With GGA-PBE, we obtain for monoclinic GeZrO4 (Pc) an average distance from Ge to its 7 nearest neighbors of 2.121 Å.